Calculated properties

* trigonal tellurium (P3_121), O_Te: DD-RSH-CAM distance from the O atom to its nearest neighbour, Te (charge 0) 2.00 Å, displacement of the O atom from the lattice site (charge 0) 1.04 Å, distance from the O atom to its nearest neighbour, Te (charge -2) 1.89 Å, displacement of the O atom from the lattice site (charge -2) 1.21 Å